DFT results

tetragonal ScHfAuZn (P4mm) | PET-OMAD-S (machine-learned potential) | enthalpy of formation -0.48 eV atom⁻¹
rhombohedral Cd3InAlS6 (R3m) | HSE06+D3(BJ) | mean atomic volume 22.5 Å³ per atom
NbMoPd (P4/nmm) | SCAN | density of electronic states g(E) within roughly 0.2 eV on either side of the Fermi level 0.609 states/eV per atom
tetragonal SiGe4C (I-4m2), at a pressure of 3 GPa | DFT (r2SCAN) (remark: without LO-TO splitting) | top zone-centre optical mode 559 cm-1
trigonal HfNbMoN3 (P312) | DFT (r2SCAN) | density of electronic states g(E) within roughly 0.4 eV on either side of the Fermi level 0.223 states/eV per atom
tetragonal Ba3Ca (P4/mmm) | DFT (PBEsol) | phonon resistivity ρph perpendicular to c at room temperature 81.15 μΩ cm | phonon-induced electrical resistivity in the c direction at room temperature 93.64 μΩ cm | electron-phonon interaction constant lambda 0.472 | mean free path le of conduction electrons at room temperature 4.094 nm
monoclinic ZnHg2TeSSe (P2_1) | WC (remark: doubtful: the gap is so narrow that the bands may be crossed or inverted) | calculated minimum direct band gap 0.077 eV
hexagonal SrCuGe (P6_3/mmc), +1.6% (11-20) biaxial strain | DFT-LDA | density of electronic states g(E) within roughly 0.2 eV on either side of the Fermi level 0.729 states/eV per atom | E(ε) − E(0) 3.167 meV atom⁻¹ | direction-averaged in-plane stress σip (positive for tension) 1.494 GPa
monoclinic PtCl3I (C2/m), +2.4% biaxial strain in (001), no Poisson relaxation | LC-ωPBE+SOC | calculated minimum direct band gap 6.133 eV
rhombohedral K2TlAsI6 (R3) | DFT (r2SCAN) | enthalpy of formation -1.02 eV atom⁻¹
ramsdellite titanium dioxide, with the lattice vectors of ZrO2 | hybrid DFT (HSE06) | calculated electronic band gap 4.27 eV; vs experiment: unstrained TiO2 (phase not stated): band gap = 3.05 eV (above 800 K)
tetragonal Li2CdI4 (P-42m) | PET-OMat-S (machine-learned potential) (remark: without LO-TO splitting) | top zone-centre optical mode 280 cm-1
tetragonal AgNaCdSiS4 (I-4) | AM05 (remark: doubtful: it includes the strain energy of another functional's geometry) | enthalpy of formation -0.61 eV atom⁻¹
trigonal RbNaZn2P2 (P-3m1) | DFT (PBEsol) (remark: doubtful) | static εr 13.6
monoclinic RbPbH2 (C2) | DFT (PBEsol) | me* 0.35 mₑ
rhombohedral Al5N4 (R-3m) | rVV10 | mean atomic volume 9.4 Å³ per atom